Relaxed structures from a DFT study of Si3H8 adsorbed on Ni-terminated δ-Ni2Si(100) (axes b < a < c) precovered with 5.7 CO per nm²

They can include metastable forms and reference structures, such as a clean host or a free molecule. Learned potentials proposed many of the starting structures, and made any amorphous part.

A slab (C6H8Ni48O6Si27), relaxed in rev-vdW-DF2 with the first 32 atoms held:
95
Lattice="10.2355 0 0 -0.551 10.2207 0 0 0 27.5" pbc="T T F"
Ni 0.311 1.679 6
Ni 7.85 4.234 6
Ni 5.154 6.789 6
Ni 2.457 9.344 6
Ni 4.737 0.949 6.646
Ni 2.041 3.504 6.646
Ni 9.58 6.059 6.646
Ni 6.883 8.614 6.646
Si 9.008 0.055 6.872
Si 6.311 2.61 6.872
Si 3.615 5.165 6.872
Si 0.918 7.72 6.872
Si 2.542 1.332 7.232
Si -0.155 3.887 7.232
Si 7.384 6.443 7.232
Si 4.687 8.998 7.232
Ni 8.507 2.226 7.459
Ni 5.81 4.782 7.459
Ni 3.114 7.337 7.459
Ni 0.417 9.892 7.459
Ni 6.777 0.401 8.104
Ni 4.081 2.956 8.104
Ni 1.384 5.511 8.104
Ni 8.923 8.067 8.104
Ni 0.762 2.154 8.508
Ni 8.3 4.709 8.508
Ni 5.604 7.264 8.508
Ni 2.907 9.819 8.508
Ni 9.268 0.329 9.154
Ni 6.571 2.884 9.154
Ni 3.874 5.439 9.154
Ni 1.178 7.994 9.154
Si 5.007 1.23 9.303
Si 2.306 3.789 9.303
Si 9.849 6.338 9.3
Si 7.146 8.896 9.294
Si 8.751 2.488 9.732
Si 6.056 5.036 9.743
Si 3.357 7.591 9.74
Si 0.66 10.152 9.743
Ni 2.797 1.598 9.884
Ni 0.087 4.145 9.905
Ni 7.633 6.704 9.885
Ni 4.93 9.256 9.891
Ni 7.243 0.905 10.622
Ni 1.854 6.008 10.648
Ni 9.395 8.552 10.645
Ni 4.554 3.453 10.663
Ni 0.217 1.599 11.108
Ni 7.762 4.126 11.125
Ni 5.08 6.713 11.081
Ni 2.39 9.269 11.073
Ni 4.678 0.877 11.508
Ni 1.953 3.427 11.494
Ni 9.507 5.972 11.494
Ni 6.811 8.54 11.491
Si 2.463 1.24 12.134
Si 3.495 5.044 12.133
Si 7.306 6.35 12.144
Si 0.806 7.599 12.128
Si 8.345 10.165 12.104
Si 6.205 2.492 12.161
Si 9.978 3.789 12.194
Si 4.628 8.935 12.173
Ni 5.741 4.727 12.621
Ni 3.066 7.29 12.591
Ni 0.364 9.827 12.594
Ni 8.441 2.155 12.674
Ni 6.689 0.301 12.969
Ni 3.94 2.816 12.978
Ni 1.259 5.388 12.967
Ni 8.795 7.931 12.962
H 8.841 2.498 14.151
C 5.778 5.145 14.34
C 3.288 7.582 14.323
C 0.67 9.928 14.336
H 6.018 10.185 14.481
Si 7.823 1.186 14.736
C 3.455 2.645 14.67
C 1.22 5.273 14.731
C 8.564 7.737 14.705
H 8.907 0.322 15.294
O 5.756 5.48 15.442
O 3.422 7.776 15.45
O 0.905 9.949 15.463
O 3.041 2.521 15.737
O 8.404 7.609 15.837
O 1.253 5.238 15.88
H 8.662 4.805 16.146
H 5.628 2.862 16.422
Si 6.96 2.239 16.647
Si 8.563 3.826 17.267
H 9.88 3.141 17.427
H 6.817 1.145 17.659
H 8.211 4.545 18.526

A slab (C6H8Ni48O6Si27), relaxed in rev-vdW-DF2 with the first 32 atoms held:
95
Lattice="10.2355 0 0 -0.551 10.2207 0 0 0 27.5" pbc="T T F"
Ni 0.311 1.679 6
Ni 7.85 4.234 6
Ni 5.154 6.789 6
Ni 2.457 9.344 6
Ni 4.737 0.949 6.646
Ni 2.041 3.504 6.646
Ni 9.58 6.059 6.646
Ni 6.883 8.614 6.646
Si 9.008 0.055 6.872
Si 6.311 2.61 6.872
Si 3.615 5.165 6.872
Si 0.918 7.72 6.872
Si 2.542 1.332 7.232
Si -0.155 3.887 7.232
Si 7.384 6.443 7.232
Si 4.687 8.998 7.232
Ni 8.507 2.226 7.459
Ni 5.81 4.782 7.459
Ni 3.114 7.337 7.459
Ni 0.417 9.892 7.459
Ni 6.777 0.401 8.104
Ni 4.081 2.956 8.104
Ni 1.384 5.511 8.104
Ni 8.923 8.067 8.104
Ni 0.762 2.154 8.508
Ni 8.3 4.709 8.508
Ni 5.604 7.264 8.508
Ni 2.907 9.819 8.508
Ni 9.268 0.329 9.154
Ni 6.571 2.884 9.154
Ni 3.874 5.439 9.154
Ni 1.178 7.994 9.154
Si 4.998 1.222 9.273
Si 2.301 3.779 9.266
Si 9.85 6.335 9.3
Si 7.162 8.907 9.399
Si 8.761 2.481 9.709
Si 6.066 5.048 9.723
Si 3.366 7.61 9.739
Si 0.652 10.154 9.735
Ni 2.78 1.591 9.882
Ni 0.097 4.143 9.9
Ni 7.647 6.735 9.897
Ni 4.97 9.257 9.912
Ni 4.55 3.452 10.623
Ni 1.856 6.006 10.61
Ni 7.234 0.9 10.656
Ni 9.381 8.56 10.704
Ni 7.801 4.128 11.042
Ni 0.257 1.646 11.092
Ni 5.124 6.741 11.058
Ni 2.353 9.29 11.097
Ni 4.633 0.906 11.464
Ni 2.015 3.452 11.468
Ni 9.583 5.973 11.524
Ni 6.857 8.499 11.812
Si 8.95 0.053 11.99
Si 3.559 5.095 12.039
Si 6.181 2.526 12.065
Si 7.367 6.19 12.065
Si 0.86 7.614 12.083
Si 4.563 8.975 12.139
Si 2.446 1.269 12.179
Si -0.159 3.823 12.211
Ni 8.443 2.216 12.598
Ni 5.76 4.717 12.584
Ni 3.086 7.304 12.568
Ni 0.325 9.826 12.62
Ni 6.586 0.391 12.98
Ni 3.931 2.87 12.973
Ni 1.422 5.373 13.02
Ni 8.803 7.791 13.148
C 7.004 8.091 13.698
H 3.542 7.746 14.02
H 4.581 2.458 14.347
C 6.066 4.889 14.32
C 8.359 2.412 14.358
C 0.28 10.015 14.384
H 0.538 2.731 14.549
C 6.17 0.351 14.704
Si 2.495 6.546 14.657
O 6.379 7.884 14.675
Si 1.39 3.94 14.811
C 9.23 7.169 14.766
Si 3.352 2.765 15.354
O 6.316 4.961 15.441
O 8.255 2.553 15.496
H 3.519 5.876 15.516
O 0.19 10.143 15.525
H 1.684 7.418 15.554
O 5.856 0.343 15.811
H 3.022 1.394 15.835
O 9.292 6.727 15.823
H 0.843 4.492 16.106
H 4.198 3.442 16.382

A slab (C6H8Ni48O6Si27), relaxed in rev-vdW-DF2 with the first 32 atoms held:
95
Lattice="10.2355 0 0 -0.551 10.2207 0 0 0 27.5" pbc="T T F"
Ni 0.311 1.679 6
Ni 7.85 4.234 6
Ni 5.154 6.789 6
Ni 2.457 9.344 6
Ni 4.737 0.949 6.646
Ni 2.041 3.504 6.646
Ni 9.58 6.059 6.646
Ni 6.883 8.614 6.646
Si 9.008 0.055 6.872
Si 6.311 2.61 6.872
Si 3.615 5.165 6.872
Si 0.918 7.72 6.872
Si 2.542 1.332 7.232
Si -0.155 3.887 7.232
Si 7.384 6.443 7.232
Si 4.687 8.998 7.232
Ni 8.507 2.226 7.459
Ni 5.81 4.782 7.459
Ni 3.114 7.337 7.459
Ni 0.417 9.892 7.459
Ni 6.777 0.401 8.104
Ni 4.081 2.956 8.104
Ni 1.384 5.511 8.104
Ni 8.923 8.067 8.104
Ni 0.762 2.154 8.508
Ni 8.3 4.709 8.508
Ni 5.604 7.264 8.508
Ni 2.907 9.819 8.508
Ni 9.268 0.329 9.154
Ni 6.571 2.884 9.154
Ni 3.874 5.439 9.154
Ni 1.178 7.994 9.154
Si 5.003 1.232 9.297
Si 2.31 3.783 9.295
Si 9.848 6.343 9.288
Si 7.15 8.903 9.306
Si 8.752 2.479 9.738
Si 6.056 5.039 9.738
Si 3.354 7.594 9.74
Si 0.661 10.146 9.744
Ni 2.786 1.587 9.894
Ni 0.093 4.149 9.876
Ni 7.634 6.71 9.873
Ni 4.932 9.263 9.891
Ni 4.559 3.445 10.648
Ni 7.251 0.901 10.66
Ni 1.849 6.001 10.652
Ni 9.389 8.572 10.663
Ni 0.227 1.584 11.104
Ni 7.777 4.148 11.087
Ni 5.079 6.713 11.079
Ni 2.373 9.247 11.119
Ni 4.659 0.884 11.496
Ni 1.961 3.416 11.487
Ni 9.511 5.983 11.478
Ni 6.804 8.537 11.502
Si 6.199 2.499 12.144
Si 9.986 3.788 12.13
Si 3.507 5.022 12.104
Si 7.314 6.361 12.124
Si 0.801 7.6 12.138
Si 2.465 1.247 12.176
Si 4.585 8.907 12.153
Si 8.325 10.149 12.167
Ni 8.442 2.162 12.623
Ni 5.762 4.733 12.591
Ni 3.049 7.234 12.601
Ni 0.348 9.829 12.623
Ni 6.603 0.278 12.965
Ni 3.968 2.819 12.984
Ni 1.236 5.356 12.967
Ni 8.797 7.92 12.982
H 3.412 3.335 14.34
C 6.043 5.139 14.289
C 8.553 2.354 14.377
C 3.244 7.123 14.356
C 0.491 10.033 14.374
H 6.368 10.15 14.432
C 0.96 5.029 14.683
C 8.675 7.671 14.729
H 3.723 9.508 14.702
Si 5.375 0.252 15.018
Si 4.236 2.282 15.311
O 6.242 5.444 15.382
O 8.596 2.475 15.522
O 3.382 6.975 15.492
O 0.547 10.152 15.518
O 0.769 4.784 15.791
O 8.627 7.507 15.867
H 3.05 1.879 16.131
H 5.044 3.235 16.125
H 5.954 8.345 17.104
Si 5.597 9.794 17.149
H 7.349 0.373 17.529
H 4.508 10.014 18.146

A slab (C6H8Ni48O6Si27), relaxed in rev-vdW-DF2 with the first 32 atoms held:
95
Lattice="10.2355 0 0 -0.551 10.2207 0 0 0 27.5" pbc="T T F"
Ni 0.311 1.679 6
Ni 7.85 4.234 6
Ni 5.154 6.789 6
Ni 2.457 9.344 6
Ni 4.737 0.949 6.646
Ni 2.041 3.504 6.646
Ni 9.58 6.059 6.646
Ni 6.883 8.614 6.646
Si 9.008 0.055 6.872
Si 6.311 2.61 6.872
Si 3.615 5.165 6.872
Si 0.918 7.72 6.872
Si 2.542 1.332 7.232
Si -0.155 3.887 7.232
Si 7.384 6.443 7.232
Si 4.687 8.998 7.232
Ni 8.507 2.226 7.459
Ni 5.81 4.782 7.459
Ni 3.114 7.337 7.459
Ni 0.417 9.892 7.459
Ni 6.777 0.401 8.104
Ni 4.081 2.956 8.104
Ni 1.384 5.511 8.104
Ni 8.923 8.067 8.104
Ni 0.762 2.154 8.508
Ni 8.3 4.709 8.508
Ni 5.604 7.264 8.508
Ni 2.907 9.819 8.508
Ni 9.268 0.329 9.154
Ni 6.571 2.884 9.154
Ni 3.874 5.439 9.154
Ni 1.178 7.994 9.154
Si 5.003 1.232 9.296
Si 2.309 3.783 9.296
Si 9.848 6.343 9.289
Si 7.149 8.903 9.305
Si 8.753 2.479 9.737
Si 6.057 5.038 9.738
Si 3.355 7.593 9.74
Si 0.661 10.145 9.744
Ni 2.785 1.588 9.895
Ni 0.093 4.149 9.877
Ni 7.634 6.711 9.873
Ni 4.931 9.264 9.89
Ni 4.56 3.444 10.647
Ni 7.252 0.902 10.661
Ni 1.85 6.001 10.651
Ni 9.391 8.571 10.664
Ni 0.229 1.584 11.104
Ni 7.782 4.147 11.085
Ni 5.083 6.712 11.078
Ni 2.375 9.246 11.118
Ni 4.658 0.886 11.496
Ni 1.96 3.419 11.488
Ni 9.51 5.987 11.479
Ni 6.803 8.541 11.502
Si 6.201 2.499 12.143
Si 9.987 3.792 12.132
Si 3.509 5.022 12.101
Si 7.313 6.365 12.123
Si 0.803 7.6 12.141
Si 2.464 1.249 12.177
Si 4.586 8.911 12.152
Si 8.327 10.151 12.166
Ni 8.445 2.162 12.622
Ni 5.767 4.731 12.588
Ni 3.054 7.234 12.598
Ni 0.351 9.829 12.622
Ni 6.602 0.281 12.967
Ni 3.967 2.821 12.983
Ni 1.237 5.361 12.969
Ni 8.794 7.924 12.982
H 3.42 3.357 14.335
C 6.083 5.099 14.288
C 3.291 7.104 14.348
C 8.583 2.334 14.376
C 0.508 10.007 14.375
H 6.361 10.167 14.441
C 0.947 5.071 14.688
C 8.643 7.702 14.731
H 3.725 9.5 14.702
Si 5.366 0.254 15.021
Si 4.213 2.279 15.307
O 6.316 5.368 15.384
O 8.654 2.434 15.522
O 3.466 6.938 15.475
O 0.578 10.103 15.521
O 0.74 4.861 15.801
O 8.569 7.565 15.871
H 3.014 1.869 16.103
H 5.008 3.225 16.142
H 5.936 8.37 17.144
Si 5.571 9.817 17.166
H 7.313 0.409 17.552
H 4.467 10.045 18.144

A slab (C6H8Ni48O6Si27), relaxed in rev-vdW-DF2 with the first 32 atoms held:
95
Lattice="10.2355 0 0 -0.551 10.2207 0 0 0 27.5" pbc="T T F"
Ni 0.311 1.679 6
Ni 7.85 4.234 6
Ni 5.154 6.789 6
Ni 2.457 9.344 6
Ni 4.737 0.949 6.646
Ni 2.041 3.504 6.646
Ni 9.58 6.059 6.646
Ni 6.883 8.614 6.646
Si 9.008 0.055 6.872
Si 6.311 2.61 6.872
Si 3.615 5.165 6.872
Si 0.918 7.72 6.872
Si 2.542 1.332 7.232
Si -0.155 3.887 7.232
Si 7.384 6.443 7.232
Si 4.687 8.998 7.232
Ni 8.507 2.226 7.459
Ni 5.81 4.782 7.459
Ni 3.114 7.337 7.459
Ni 0.417 9.892 7.459
Ni 6.777 0.401 8.104
Ni 4.081 2.956 8.104
Ni 1.384 5.511 8.104
Ni 8.923 8.067 8.104
Ni 0.762 2.154 8.508
Ni 8.3 4.709 8.508
Ni 5.604 7.264 8.508
Ni 2.907 9.819 8.508
Ni 9.268 0.329 9.154
Ni 6.571 2.884 9.154
Ni 3.874 5.439 9.154
Ni 1.178 7.994 9.154
Si 5 1.222 9.301
Si 2.305 3.784 9.311
Si 9.845 6.338 9.312
Si 7.141 8.891 9.302
Si 6.059 5.045 9.724
Si 0.667 10.154 9.725
Si 8.728 2.46 9.788
Si 3.326 7.561 9.815
Ni 2.802 1.605 9.9
Ni 0.073 4.127 9.896
Ni 7.642 6.716 9.9
Ni 4.901 9.223 9.906
Ni 7.165 0.81 10.548
Ni 1.776 5.925 10.58
Ni 4.567 3.484 10.668
Ni 9.422 8.579 10.666
Ni 0.351 1.645 11.037
Ni 7.812 4.271 11.039
Ni 5.18 6.705 11.093
Ni 2.374 9.366 11.092
Ni 4.703 0.898 11.508
Ni 2.009 3.472 11.518
Ni 9.55 6.024 11.518
Ni 6.832 8.576 11.508
Si 6.238 2.525 12.113
Si 8.375 10.197 12.11
Si 2.514 1.29 12.179
Ni 8.479 2.196 12.188
Si -0.184 3.855 12.207
Si 3.554 5.082 12.215
Si 7.344 6.412 12.18
Ni 3.078 7.3 12.242
Si 0.838 7.654 12.213
Si 4.652 8.963 12.23
Ni 5.829 4.741 12.643
Ni 0.374 9.909 12.636
Ni 6.75 0.372 12.944
Ni 4.003 2.86 12.997
Ni 1.338 5.461 12.971
Ni 8.832 7.984 12.996
C 0.816 0.227 14.321
C 6.374 4.666 14.329
C 6.751 0.358 14.71
C 3.82 2.695 14.749
C 1.203 5.31 14.729
C 8.683 7.792 14.75
H 5.597 7.487 14.857
H 3.19 9.866 14.894
O 0.66 0.64 15.385
O 6.792 4.541 15.394
H 1.63 8.187 15.626
H 4.074 5.883 15.84
O 6.756 0.35 15.861
O 3.695 2.599 15.889
O 1.099 5.191 15.868
O 8.602 7.663 15.89
Si 4.644 7.255 15.989
Si 2.924 8.857 15.972
H 5.42 7.315 17.264
H 2.185 0.679 18.084
Si 2.762 9.925 18.056
H 4.595 0.411 18.341
H 2.539 8.883 19.102

A slab (C6H8Ni48O6Si27), relaxed in rev-vdW-DF2 with the first 32 atoms held:
95
Lattice="10.2355 0 0 -0.551 10.2207 0 0 0 27.5" pbc="T T F"
Ni 0.311 1.679 6
Ni 7.85 4.234 6
Ni 5.154 6.789 6
Ni 2.457 9.344 6
Ni 4.737 0.949 6.646
Ni 2.041 3.504 6.646
Ni 9.58 6.059 6.646
Ni 6.883 8.614 6.646
Si 9.008 0.055 6.872
Si 6.311 2.61 6.872
Si 3.615 5.165 6.872
Si 0.918 7.72 6.872
Si 2.542 1.332 7.232
Si -0.155 3.887 7.232
Si 7.384 6.443 7.232
Si 4.687 8.998 7.232
Ni 8.507 2.226 7.459
Ni 5.81 4.782 7.459
Ni 3.114 7.337 7.459
Ni 0.417 9.892 7.459
Ni 6.777 0.401 8.104
Ni 4.081 2.956 8.104
Ni 1.384 5.511 8.104
Ni 8.923 8.067 8.104
Ni 0.762 2.154 8.508
Ni 8.3 4.709 8.508
Ni 5.604 7.264 8.508
Ni 2.907 9.819 8.508
Ni 9.268 0.329 9.154
Ni 6.571 2.884 9.154
Ni 3.874 5.439 9.154
Ni 1.178 7.994 9.154
Si 5.002 1.225 9.298
Si 2.307 3.784 9.292
Si 9.842 6.338 9.307
Si 7.143 8.889 9.31
Si 6.043 5.037 9.736
Si 3.356 7.583 9.735
Si 8.73 2.469 9.797
Si 0.648 10.128 9.797
Ni 2.792 1.597 9.894
Ni 0.097 4.152 9.895
Ni 7.613 6.685 9.899
Ni 4.917 9.239 9.898
Ni 7.182 0.807 10.568
Ni 9.306 8.492 10.566
Ni 4.575 3.466 10.672
Ni 1.867 6.032 10.674
Ni 0.344 1.714 11.057
Ni 7.784 4.252 11.075
Ni 5.089 6.721 11.082
Ni 2.478 9.276 11.075
Ni 4.693 0.912 11.499
Ni 2.027 3.485 11.494
Ni 9.544 6.012 11.513
Ni 6.822 8.553 11.519
Si 2.501 1.277 12.183
Ni 8.469 2.174 12.237
Si 6.231 2.528 12.165
Si -0.204 3.839 12.18
Si 3.543 5.086 12.167
Si 7.346 6.409 12.19
Si 0.841 7.635 12.167
Si 4.653 8.96 12.19
Ni 0.366 9.852 12.234
Si 8.358 10.174 12.187
Ni 5.793 4.764 12.635
Ni 3.097 7.316 12.637
Ni 6.711 0.35 12.96
Ni 3.986 2.861 12.997
Ni 1.295 5.408 12.997
Ni 8.873 8.004 12.955
C 6.006 4.995 14.378
C 3.308 7.532 14.382
C 6.634 0.279 14.727
C 3.82 2.658 14.749
C 1.014 5.23 14.737
C 8.814 7.93 14.721
O 6.133 5.141 15.513
O 3.442 7.664 15.518
O 6.581 0.231 15.875
O 3.725 2.519 15.886
O 0.787 5.128 15.859
O 8.779 7.879 15.869
H 0.932 1.802 16.548
H 9.29 0.459 17.268
Si 0.22 1.262 17.748
H 1.745 9.126 18.157
H 9.94 2.415 18.546
H 4.177 1.922 18.984
Si 1.128 10.17 19.036
Si 3.363 1.242 20.035
H 0.342 9.47 20.1
H 4.268 0.392 20.865
H 2.747 2.284 20.91

A slab (C6H8Ni48O6Si27), relaxed in rev-vdW-DF2 with the first 32 atoms held:
95
Lattice="10.2355 0 0 -0.551 10.2207 0 0 0 27.5" pbc="T T F"
Ni 0.311 1.679 6
Ni 7.85 4.234 6
Ni 5.154 6.789 6
Ni 2.457 9.344 6
Ni 4.737 0.949 6.646
Ni 2.041 3.504 6.646
Ni 9.58 6.059 6.646
Ni 6.883 8.614 6.646
Si 9.008 0.055 6.872
Si 6.311 2.61 6.872
Si 3.615 5.165 6.872
Si 0.918 7.72 6.872
Si 2.542 1.332 7.232
Si -0.155 3.887 7.232
Si 7.384 6.443 7.232
Si 4.687 8.998 7.232
Ni 8.507 2.226 7.459
Ni 5.81 4.782 7.459
Ni 3.114 7.337 7.459
Ni 0.417 9.892 7.459
Ni 6.777 0.401 8.104
Ni 4.081 2.956 8.104
Ni 1.384 5.511 8.104
Ni 8.923 8.067 8.104
Ni 0.762 2.154 8.508
Ni 8.3 4.709 8.508
Ni 5.604 7.264 8.508
Ni 2.907 9.819 8.508
Ni 9.268 0.329 9.154
Ni 6.571 2.884 9.154
Ni 3.874 5.439 9.154
Ni 1.178 7.994 9.154
Si 5.002 1.224 9.309
Si 2.301 3.783 9.304
Si 9.844 6.334 9.308
Si 7.144 8.893 9.306
Si 6.06 5.045 9.725
Si 0.666 10.155 9.725
Si 8.723 2.455 9.802
Si 3.33 7.566 9.802
Ni 2.802 1.606 9.899
Ni 0.064 4.119 9.904
Ni 7.644 6.717 9.9
Ni 4.907 9.23 9.902
Ni 7.167 0.813 10.565
Ni 1.774 5.924 10.567
Ni 4.575 3.478 10.67
Ni 9.417 8.589 10.671
Ni 0.343 1.618 11.069
Ni 7.789 4.264 11.067
Ni 5.187 6.73 11.065
Ni 2.396 9.375 11.068
Ni 4.705 0.906 11.519
Ni 2 3.471 11.51
Ni 9.549 6.015 11.515
Ni 6.843 8.581 11.513
Si 2.501 1.294 12.173
Ni 8.477 2.196 12.217
Si 6.235 2.536 12.164
Si -0.182 3.855 12.224
Si 3.544 5.087 12.163
Si 7.347 6.403 12.176
Ni 3.084 7.306 12.216
Si 0.842 7.645 12.164
Si 4.659 8.964 12.219
Si 8.387 10.196 12.167
Ni 5.796 4.767 12.648
Ni 0.404 9.877 12.65
Ni 6.741 0.363 12.958
Ni 3.988 2.864 12.995
Ni 1.351 5.475 12.966
Ni 8.834 7.973 12.995
C 5.993 4.989 14.396
C 0.626 10.096 14.394
C 6.661 0.339 14.725
C 3.803 2.619 14.739
C 1.306 5.487 14.737
C 8.631 7.774 14.744
O 1.313 0.007 15.529
O 6.107 5.123 15.533
O 6.603 0.336 15.873
O 3.68 2.442 15.868
O 1.281 5.521 15.886
O 8.494 7.644 15.878
H 0.972 2.539 17.669
H 9.338 1.186 18.411
Si 0.332 1.907 18.863
H 1.646 9.566 18.956
H 4.418 2.218 19.366
H -0.072 2.991 19.807
Si 1.84 0.446 19.906
Si 3.788 1.577 20.559
H 0.639 10.047 21.103
H 4.775 0.643 21.177
H 3.453 2.644 21.549

A slab (C6Ni48O6Si24), relaxed in rev-vdW-DF2 with the first 32 atoms held:
84
Lattice="10.2355 0 0 -0.551 10.2207 0 0 0 27.5" pbc="T T F"
Ni 0.311 1.679 6
Ni 7.85 4.234 6
Ni 5.154 6.789 6
Ni 2.457 9.344 6
Ni 4.737 0.949 6.646
Ni 2.041 3.504 6.646
Ni 9.58 6.059 6.646
Ni 6.883 8.614 6.646
Si 9.008 0.055 6.872
Si 6.311 2.61 6.872
Si 3.615 5.165 6.872
Si 0.918 7.72 6.872
Si 2.542 1.332 7.232
Si -0.155 3.887 7.232
Si 7.384 6.443 7.232
Si 4.687 8.998 7.232
Ni 8.507 2.226 7.459
Ni 5.81 4.782 7.459
Ni 3.114 7.337 7.459
Ni 0.417 9.892 7.459
Ni 6.777 0.401 8.104
Ni 4.081 2.956 8.104
Ni 1.384 5.511 8.104
Ni 8.923 8.067 8.104
Ni 0.762 2.154 8.508
Ni 8.3 4.709 8.508
Ni 5.604 7.264 8.508
Ni 2.907 9.819 8.508
Ni 9.268 0.329 9.154
Ni 6.571 2.884 9.154
Ni 3.874 5.439 9.154
Ni 1.178 7.994 9.154
Si 5.008 1.224 9.32
Si 2.31 3.785 9.3
Si 9.846 6.343 9.301
Si 7.144 8.899 9.321
Si 6.05 5.046 9.734
Si 3.346 7.582 9.745
Si 0.668 10.146 9.735
Si 8.738 2.47 9.795
Ni 2.799 1.597 9.894
Ni 0.092 4.147 9.893
Ni 7.635 6.713 9.895
Ni 4.91 9.232 9.907
Ni 7.182 0.827 10.515
Ni 4.592 3.45 10.678
Ni 1.855 6.008 10.664
Ni 9.388 8.603 10.678
Ni 0.331 1.602 11.08
Ni 7.771 4.249 11.081
Ni 5.079 6.72 11.081
Ni 2.392 9.266 11.081
Ni 4.675 0.881 11.528
Ni 1.992 3.449 11.497
Ni 9.53 6.005 11.498
Ni 6.82 8.547 11.53
Si 3.521 5.056 12.143
Si 0.815 7.619 12.143
Si 2.492 1.258 12.162
Ni 8.446 2.162 12.218
Si 6.215 2.505 12.208
Si 10.012 3.813 12.173
Si 7.314 6.387 12.164
Si 4.637 8.943 12.209
Si 8.358 10.172 12.21
Ni 5.766 4.754 12.634
Ni 3.066 7.287 12.597
Ni 0.392 9.846 12.632
Ni 6.706 0.326 12.859
Ni 3.966 2.84 13.002
Ni 1.272 5.389 12.986
Ni 8.817 7.943 13.002
C 3.247 7.475 14.347
C 5.937 4.988 14.38
C 0.613 10.039 14.379
C 3.693 2.674 14.744
C 1.059 5.144 14.727
C 8.693 7.646 14.744
O 6.028 5.142 15.517
O 3.354 7.591 15.487
O 0.755 10.149 15.515
O 3.507 2.557 15.872
O 0.914 4.969 15.855
O 8.617 7.435 15.872
